First-principles data

| Formula | Space group | Case | Theory | Remark | Result |
|---|---|---|---|---|---|
| alpha-Al2O3 | R-3c | interstitial Ir, charge +2, spin 1/2, about Ci symmetry, nucleus: Ir with 6 O at 2.03 to 2.22 Å and 2 Al at 2.29 Å, part of the defect and with the most spin | PBEsol on HSE06 geometries | transition-metal guests' couplings missed their lab check; much of the isotropic part may be the PAW potential's error; the PAW potential made test molecules' isotropic parts too large; the orbital term is left out, and may be large; the isotropic part lacks core polarization | ¹⁹³Ir isotropic hyperfine parameter a 70.3 MHz |
| H interstitial near the amorphous Y2O3/amorphous SiO2 interface | - | amorphous Y2O3 layer, 3.7 Å away from interface 1, bonded to 1 oxygen when the charge is +1 and to 3 yttrium when it is -1 | HISS | one site in one model; includes a wider rearrangement of the stack; its depth differs with its charge; the same calculation in HSE06 missed its lab check | trap energy E_T − E_V for the +1/-1 transition, with respect to the a-Y2O3 valence band 3.52 eV |
| a-GaZnO (Ga:Zn = 2:1) | - | Ga atom (with a share of the trapped electrons; neighbours O at 1.88, 1.90 and 1.93 Å; nearest metal Ga at 2.59 Å; 1.49 Å from the defect) at an O vacancy with one H 2.8 Å away (charge -1; as H on metal; the missing O was bonded to 2 Ga and 1 Zn; the metals nearest to the vacant site are Ga at 1.5 Å, Ga at 1.5 Å, Zn at 2.6 Å, Ga at 3.5 Å and Zn at 3.5 Å) | r2SCAN ΔSCF | not checked against measurements; a learned potential made the glass; metals trap two of the electrons; without the cell's charged background, about 0.2 eV higher per unit of positive charge | Ga 2p XPS binding energy shift vs. the mean over Ga atoms in the defect-free film -0.40 eV |
| layered hexagonal AlN co-doped with 8.33 cat% Mg and 8.33 cat% Si, held flat | - | pinned to the wurtzite polymorph's (0001) surface mesh, biaxial in-plane strain of +2%, cation disorder from a single Al40Mg4Si4N48 SQS | LDA | the same calculation in HSE06 missed its lab check | computed band gap (counting any defect levels) 3.24 eV |
| reaction MoH2Cp2* + H* → MoH2(Cp)* + CpH* on Mo(321) precovered with 10.8 H per nm² | - | in-plane cell area 1.67 nm² | optB88-vdW//rev-vdW-DF2 | the same calculation in rev-vdW-DF2 missed its lab check on clean surfaces' barriers; a lower path, on which other bonds change too, may exist; only an estimate, as no saddle converged; the clean surface's cell may differ in width; the clean surface's value is doubtful | coverage-induced shift of the transition-state energy from its clean-surface value, both relative to the gas phase 2.22 eV |
| SiO2(101) (α-cristobalite, 4.9 single silanols/nm²) | - | those unreacted O-H bonds that were held in place (1 per cell) around the step O-HfCl3* + Me2NNH2 → O-HfCl2(NHNMe2)* + HCl (earlier: HfCl4 binds at O-H and loses Cl as HCl), in-plane cell area of 1.6 nm² | finite-field PBEsol | not checked against measurements; each bond is taken as a local mode | sum of the infrared intensities of their stretching vibrations before the step, for light polarized along the surface normal 132 km/mol |
| wurtzite AlN | - | vacancy–Hf complex (VAl–HfAl), charge -1, spin 1/2, about C1 symmetry, nucleus: N with 3 Al at 1.87 to 1.89 Å, with the most spin | PBEsol on HSE06 geometries | - | isotropic ¹⁴N hfcc 18.4 MHz; dipolar hyperfine coupling T of ¹⁴N (A∥ = A_iso + 2T) 28.4 MHz; ¹⁴N nuclear quadrupole coupling constant 3.95 MHz; spin density integrated over the atom's Voronoi cell 0.633 electrons |
| amorphous In-Ga-Zn-O (In:Ga:Zn = 1:2:1) | - | O atom (bonded to 3 In and 1 Ga; 3.98 Å from the defect) at an O vacancy with one H 3.9 Å away (charge -1; as H on metal; the missing O was bonded to 2 Ga and 1 Zn; the metals nearest to the vacant site are Ga at 1.3 Å, Ga at 2.1 Å, In at 2.1 Å, Ga at 3.3 Å and Ga at 3.4 Å) | HSE06 on r2SCAN geometries | such values missed their lab check; a learned potential made the glass; metals trap two of the electrons, and in HSE06 such forms are almost never as stable as charge +1 | ¹⁷O quadrupolar coupling constant C_Q 1.98 MHz |
| initially clean Cu(110) with 16.7 N atoms added per nm² | - | recoil ejection of N from the surface, single recoil event of 6.146 eV, N knocked outward at 0° to the surface normal, starting 0.05 Å below the highest atom, 4 N-Cu bonds to the substrate, 0.72 nm² supercell at 0 K | r2SCAN molecular dynamics | - | local magnetic moment in the atomic spheres of the N at 6.02 fs 0.36 μB; local magnetic moment in the atomic spheres of the N at 12.94 fs 0.71 μB; local magnetic moment in the atomic spheres of the N at 20.2 fs 1.12 μB; local magnetic moment in the atomic spheres of the N at 32.44 fs 1.62 μB; local magnetic moment in the atomic spheres of the N at 48.85 fs 1.79 μB; local magnetic moment in the atomic spheres of the N at 71.31 fs 1.86 μB |
| (2×1)-reconstructed Ge(100) surface with each dimer capped by one SH and one H and all SH on the same side of the row | - | band of the S-H stretch of weakly hydrogen-bonded SH bonded to Ge (the higher in wavenumber of 2 such; one mode per cell) at the reacting site after the step S-H* + Hf(NMe2)4 → S-Hf(NMe2)3* + HNMe2, in-plane cell area of 1.3 nm² | r2SCAN+rVV10 | the product may have lower forms | ω_harm 2606 cm-1; harmonic band position after H → D exchange 1871 cm-1 |
| ZnSe (F-43m) with Cl on 3.12% of the Se sites (6.9×10²⁰ cm⁻³) | - | periodic array of neutral dopants, at the undoped r2SCAN lattice | r²SCAN | the same calculation in HSE06 missed its lab check | spin-orbit-induced relative change in m*_opt of the undoped host at equivalent rigid-band electron doping 0.0 % |
| gas-phase ion-pair formation e⁻ + Si(NMe2)(OH) → Si(OH)⁻ + NMe2⁺ (rearranged) + e⁻ | - | - | B2GP-PLYP-D3(BJ)//ωB97X-D3(BJ) | not checked against measurements | minimum energy thermochemically required for the reaction at 0 K 9.40 eV |
| reactant complex of the gas-phase abstraction Ir(acac)(cod) + CH3 → Ir(cyclo[CH2CH2CHCHCH2CHCHCH])(acac) + CH4 | - | doublet; acac: acetylacetonate, cod: 1,5-cyclooctadiene | r2SCAN-D4//ωB97X-D3(BJ) | not checked against measurements | enthalpy change from the free reactants at 298 K -70.8 kJ mol⁻¹ |
| the reaction Rh(EtCp)(cod)* → Rh(cyclo[CH2CH2CHCHCH2CHCHCH])(EtCp)* + H* on Rh(211) precovered with 7.9 NH per nm² | - | 1.78 nm² cell, cod: 1,5-cyclooctadiene | harmonic transition-state theory on RPBE//rev-vdW-DF2 | may be too fast, as any rise to the separated fragments isn't counted; the reactant is unbound in this method, so this means little | log10 of the forward rate coefficient in s⁻¹ at 200 °C -1.2; log10 of the forward rate coefficient in s⁻¹ at 300 °C 1.2; log10 of the forward rate coefficient in s⁻¹ at 400 °C 2.9 |
| H-Si(110) surface with each top Si atom singly terminated | - | etch step Br2(g) → Br (on a further Si) + Br (on the site's own Si), with the surface's Si-Si parted, and Si-H formed (the first reaction of Br2 near the Si-H end group's bond of (*Si)(*SiH)2SiH), simulation cell of 1.25 nm² | r2SCAN+rVV10 | its k-points omit Γ, so the gap may be too wide | vacuum-referenced highest occupied eigenvalue of the slab prior to the step -5.31 eV; vacuum-aligned LUMO level of the starting slab -3.23 eV |
| zinc at a Σ3 (112)[1-10] symmetrical tilt grain boundary in face-centered cubic iridium | - | replacing Ir, 5.52 solute atoms per nm² | PBEsol + Landauer transport | the same calculation in r2SCAN missed its lab check on pure metals' clean boundaries; may not be converged | change in specific resistance relative to the clean grain boundary 0.413 fΩ m²; AR 0.976 fΩ m²; average electron reflection coefficient 66.3 %; conductance per area from the Landauer formula 0.6791 ×10¹⁵ S/m² |
| MoN | Pnma, No. 62 | dissolved Re, Δμ_i ≤ 0 and vacancy E_f ≥ 0 as the only bounds on the rich limits, no limits from other compounds | optB86b-vdW on r2SCAN geometries | not checked against measurements; the perfect host can distort, which makes this less sure; this route is in doubt | Q_int (equilibrium, Mo-rich, from the most stable site) 10.23 eV; Q_int (equilibrium, N-rich, from the most stable site) 11.30 eV |
| V_O + N near the interface of o-Hf0.5Zr0.5O2(100) on amorphous Al2O3 | - | 0.7 Å into the a-Al2O3 from interface 1 | HISS | one site in one model; a lower structure may be missing; the defect moves or rebonds away from this site; includes a wider rearrangement of the stack; not checked against measurements | binding energy of N relative to a free N atom (positive if bound), charge state +2 before and after binding 1.24 eV; binding energy (positive if bound) relative to a free N atom (Fermi level at mid-gap of orthorhombic Hf0.5Zr0.5O2) 1.95 eV |
| a-InZnO (In:Zn = 1:1) | - | O atom (bonded to 3 In and 1 Zn at 2.00 to 2.31 Å), pristine, quenched model 6 | HSE06 on r2SCAN geometries | such values missed their lab check; a learned potential made the glass; the sign means little, as η is near 1 | ¹⁷O quadrupolar coupling constant C_Q -3.15 MHz |
| zinc-blende InP | - | vacancy–Mg complex (VP–MgIn), charge +2, atom: Mg with 3 P at 2.44 Å, part of the defect | r²SCAN | - | QTAIM atomic charge of Mg in the ground state 1.52 e |
| B on Ti's site in amorphous Ru50Ti50 | - | mean over sites | PBEsol on r2SCAN geometries | not checked against measurements; a learned potential made the glass; only 1 site gave a value; sites were chosen for an easy hop of the host's atom | vacancy binding energy, E_b, with a neighbouring Ti vacancy (positive if attractive) 0.55 eV; ΔE‡ for the hop into a neighboring Ti vacancy 0.30 eV |
| cubic Y2O3 | - | Sb replacing Y (SbY), yttrium site having 6 oxygen neighbours, mean distance 2.28 Å, excess of spin-up over spin-down worth 0 μB at charge -2 and 1 μB at charge -3 | DD-r2SCAN | a lower electronic state was found; it has rearranged away from the named sites; one charge is never the lowest (negative U); the host also self-traps holes; such values missed their lab check | vertical luminescence energy for valence-band hole capture, initial defect charge -3 4.07 eV |
| amorphous In-Ga-Zn-O (In:Ga:Zn = 1:3:2) | - | metal with a share of the trapped electrons at an O vacancy holding one H (charge -1; with two electrons trapped on metals) | LAK ΔSCF on r2SCAN geometries | not checked against measurements; a learned potential made the glass; without the cell's charged background, about 0.2 eV higher per unit of positive charge; some sites may ionize in a larger cell; some sites include a lasting rearrangement of the glass; most sites are probably less stable than at charge +1 | mean In 3d core-level binding-energy shift over 13 In sites (relative to the In mean in the defect-free film) -0.48 eV; lowest shift in In 3d core-electron binding energy (ΔCEBE) among 13 indium sites, measured from the indium mean in the defect-free film -0.95 eV; In 3d chemical shift with respect to the average In 3d binding energy in the defect-free film, highest of 13 sites where that atom is indium -0.16 eV; average In 3d binding energy shift of the 5 In atoms coordinated by 3 O, with respect to the In average in the defect-free film -0.55 eV; average In 3d binding energy shift of the 8 In atoms coordinated by 4 O, with respect to the In average in the defect-free film -0.44 eV; mean Zn 2p core-level binding-energy shift over 11 Zn sites (relative to the Zn mean in the defect-free film) -0.22 eV |
| GaN(10-10) with NH2 and H coadsorbed on all surface Ga and N sites, respectively (one per site) | - | reaction N-H* + Ti(NMe2)4 → N-Ti(NMe2)3* + HNMe2 (first ligand exchange), in-plane supercell area of 0.99 nm² | r2SCAN+rVV10 | - | TS bond length of the new H-N bond 1.27 angstrom; TS bond length of the new Ti-N bond 2.24 angstrom; saddle-point distance R(N···H) of the bond broken in the reaction 1.32 angstrom; saddle-point distance R(Ti···N) of the bond broken in the reaction 2.16 angstrom; TS imaginary frequency (lower bound) 1173 cm-1 |